Calculated properties

formula	space group	system	functional	remark	result
PbCaZrTiO6	I-4	-	AM05	-	cell volume per atom 13 A^3/atom
4H-SiC	P63mc	B substituting for C (site 2 of 2), 1 in 16	DFT (LDA)	doubtful: it includes the strain energy of another functional's geometry	substitution energy 2.1 eV
AlB2-type niobium diboride	P6/mmm, #191	-	DFT-PBEsol	-	density of states N(E) averaged over approximately EF ± 0.2 eV 0.337 states/eV per atom; average band velocity magnitude at EF 8.279 10⁵ m/s
ordered In0.5Ga0.5AlO3	R3, #146	Si_{In}, substituted fraction x = 1/4	PBE+D3(BJ)	doubtful: it includes the strain energy of another functional's geometry	substitution energy 0.2 eV
LaYO3	C2/m	(001) surface, 11.4 Å film	MACE-MPA-0 (machine-learned potential)	-	surface energy 0.7 J/m²
LaPd2Si2	I4/mmm, #139	Al_{Si}, 25% Al doping, +1.5% biaxial strain in the (001) plane	WC	-	density of states N(E) averaged over approximately EF ± 0.4 eV 0.612 states/eV per atom
BiIn2P(11-20) surface	R3m, #160	4.4 Å thick film	DFT-PBEsol	-	surface energy 0.3 J/m²
Ge6NbTa2	C222, #21	-	PET-OMAD-S (machine-learned potential)	-	formation energy per atom -0.4 eV per atom
Fe4Co	C2/c	-	DFT-PBEsol	-	length of lattice vector a 10.59 angstrom; b lattice parameter 4.203 angstrom; c 4.554 angstrom; density ρ 9.546 g/cm³; mean nearest-neighbour distance 2.367 angstrom; angle between the a and c axes of the conventional cell 104.3 deg
rock-salt rubidium bromide(1 1 0) surface	Fm-3m, #225	12.4 Å thick film	r2SCAN+D4	doubtful: it includes the strain energy of another functional's geometry	surface energy 0.3 J/m²
Ge5Sn	P3m1, #156	neutral v_{Ge} (site 4 of 5), in the tin-rich limit, using a cell of 24 atoms	SCAN	doubtful: it includes the strain energy of another functional's geometry	E_form 2.7 eV
Mo6PtAl	Pm-3	Zn substituting for Al, 1 in 4	DFT-PBE	-	density of states N(E) averaged over approximately EF ± 0.4 eV 0.717 states/eV per atom
AgReO4	I41/a	(001) surface, 11.6 Å film	DFT-r2SCAN	-	VBM depth below vacuum 7.4 eV
ordered W0.5Mo0.5O3	P4cc, #103	-	DFT (LDA)	doubtful	harmonic average of the effective mass of holes over crystal directions 1.750 mₑ
Hf5Sc(10-10) surface	P-62m, #189	9.5 Å thick film	DFT-r2SCAN	doubtful: it includes the strain energy of another functional's geometry	surface energy 2.1 J/m²
GaHg(0 0 1) surface	P213, #198	5.7 Å thick film	DFT-PBE	-	density of states N(E) averaged over approximately EF ± 0.2 eV 0.380 states/eV per atom
rock-salt HfN	Fm-3m	(110) surface, 4.8 Å film	DFT-PBEsol	-	mean nearest-neighbour distance 2.190 angstrom; height difference between the highest and lowest nuclei in the film 3.049 angstrom; minimum interatomic distance 2.180 angstrom
In3As2Sb	P3m1	(11-20) surface, 8.8 Å film	DFT-PBEsol	-	mean nearest-neighbour distance 2.656 angstrom; height difference between the highest and lowest nuclei in the film 7.674 angstrom; minimum interatomic distance 2.613 angstrom
ordered InAl0.5Ga0.5S3	R3, #146	-	HSE06@PBE	-	calculated bandgap 1.6 eV
LiZn3	P63/mmc	(0001) surface, 6.4 Å film	PBEsol+D3(BJ)	-	work function φ 4.3 eV
ordered MgTe0.5Se0.5	P-4m2, #115	-	r2SCAN+D3(BJ)	doubtful: it includes the strain energy of another functional's geometry	ΔH_mix relative to MgTe (F-43m) and MgSe (F-43m) 20.11 meV atom⁻¹
CdI2-type hafnium disulfide	-	2D slab, 2 monolayers	r2SCAN+D3(BJ)	-	harmonic average of the effective mass of holes over crystal directions 0.273 mₑ
As2Cu4P2Ti	P4/mmm, #123	neutral As_{Ti}, pure-element reservoirs, 36-atom supercell	DFT-PBEsol	-	E_form 3.7 eV
Al3NiPd2Y3	P-6, #174	-	DFT-PBE	-	calculated bandgap 0.0 eV